Simulation summary

| Compound | Symmetry | System | observed | Theory | Result |
|---|---|---|---|---|---|
| alpha-AuSe | - | - | AuSe (α, C2/m): formation enthalpy -1.9 kcal/mol (298 K) | r²SCAN+rVV10 | E$_{f}$ -0.09 eV atom⁻¹ |
| Zn$_{2}$FeO$_{3}$ | Cmc2$_{1}$, No. 36 | start: HSE06 | - | spin-polarised G₀W₀@HSE06 (with PBE+U's spin-orbit coupling added) | G0W0(HSE06) quasiparticle gap including SOC 1.31 eV; conduction band edge spin splitting (HSE06+G0W0 with SOC) 0.00 eV; energy of the lowest unoccupied d state above the CBM (G0W0 on HSE06, with SOC) 3.25 eV |
| CoMn$_{2}$O$_{6}$ | C2/m, No. 12 | - | - | r²SCAN+U | volume 9.4 Å^3/atom |
| MnVO$_{3}$ | Cc, No. 9 | - | - | PBE+U | largest local moment 4.13 μB; magnetization 0.00 T; E(lowest non-FM order) − E(FM) -7 meV per magnetic atom |
| PdSi$_{2}$S$_{5}$ | Cm, No. 8 | - | - | optB86b-vdW | calculated density 3.07 g/cc; energy above the convex hull of competing phases 23 meV/atom |
| K$_{2}$Ba$_{2}$OTe$_{2}$ | I4/mmm, No. 139 | - | - | r²SCAN+rVV10 | volume 35.6 Å^3/atom |
| Sb$_{2}$Te$_{3}$ | C2/m, No. 12 | - | - | DFT-HSE06 | theoretical min. direct gap 0.66 eV |
| Mg$_{2}$Ni$_{20}$B$_{7}$ | Fm$\bar{3}$m, No. 225 | - | - | DFT-PBEsol | theoretical bandgap energy 0.00 eV |